First-principles data

compound & symmetry & method & remark & magnetic moment [μ_B/atom] \\
\hline
CrZnF$_5$ & C2/c, no. 15 & r2SCAN+U & the magnetic order is undecided & 0.43 \\
stannite SnCdCu$_2$S$_4$ & - & r2SCAN meta-GGA & - & 0.00 \\
WLu$_6$O$_{12}$ & R$\bar{3}$, no. 148 & r2SCAN+rVV10 & - & 0.00 \\
Sn$_5$La$_2$ & Cmmm, no. 65 & r2SCAN+rVV10 & - & 0.00 \\
TaLaBa$_2$O$_6$ & C2/m, no. 12 & r2SCAN0 & - & 0.00 \\
anti-ThCr2Si2-type BiLa$_2$O$_2$ & - & DFT (PBEsol) & - & 0.00 \\
Ir$_2$La$_6$O & P2$_1$/c, no. 14 & r2SCAN meta-GGA & - & 0.00 \\
Sn$_3$Ti$_{10}$Sb$_3$ & P$\bar{6}$2m, no. 189 & DFT (PBEsol) & - & 0.00 \\
SnPd$_5$Se$_2$ & I4/mmm, no. 139 & r2SCAN+rVV10 & - & 0.00 \\
Sc3ReO & Cmcm & r2SCAN meta-GGA & the magnetic order is undecided & 0.04 \\
TmLu2Fe9 & R-3m & r2SCAN meta-GGA & 4f moments left out & 1.62 \\
Ti2NbC & C2/m & r2SCAN meta-GGA & - & 0.00 \\
AlCaLiN$_2$ & P2$_1$/c, no. 14 & r2SCANh & - & 0.00 \\
Ni$_2$USi$_2$ & I4/mmm, no. 139 & r2SCAN meta-GGA & - & 0.00 \\
Sc$_2$TeS & R3m, no. 160 & r2SCAN meta-GGA & - & 0.00 \\
ScSbTe$_3$ & R3m, no. 160 & r2SCAN+rVV10 & - & 0.00 \\
MoSmO$_4$F & P2$_1$/c, no. 14 & r2SCAN meta-GGA & 4f moments left out & 0.00 \\
Ga$_2$InTe$_3$ & C2/m, no. 12 & r2SCAN meta-GGA & - & 0.00 \\
KAsO$_3$ & P2$_1$2$_1$2$_1$, no. 19 & r2SCAN meta-GGA & - & 0.00 \\
Mn2Fe3Al4 & P-3m1 & r2SCAN meta-GGA & - & 1.50 \\
Cu2HgGeTeSe3 & Cm & r2SCANh & - & 0.00 \\
AlPt$_2$Lu & P6$_3$/mmc, no. 194 & r2SCAN meta-GGA & - & 0.00 \\
YMnGaO5 & Pbam & r2SCAN meta-GGA & - & 0.00 \\
Al$_3$ScN$_4$ & Pmn2$_1$, no. 31 & r2SCAN meta-GGA & - & 0.00 \\
Hf$_3$SiC & Cmcm, no. 63 & r2SCAN+rVV10 & - & 0.00 \\
AgTe & C2/m, no. 12 & optB86b-vdW & - & 0.00 \\
cubic pyrochlore Sc$_2$Ge$_2$O$_7$ & - & r2SCAN0 & - & 0.00 \\
AuY$_4$Te$_3$ & R$\bar{3}$m, no. 166 & r2SCAN+rVV10 & - & 0.00 \\
Bi$_2$In$_2$Ca & P6$_3$/mmc, no. 194 & r2SCAN+rVV10 & - & 0.00 \\
ZnInGaO4 & R3m & HSEsol & - & 0.00 \\
Sr$_3$SiO & Pnma, no. 62 & HSE06 hybrid DFT & - & 0.00 \\
ZnN$_6$ & P2$_1$/c, no. 14 & r2SCAN+rVV10 & - & 0.00 \\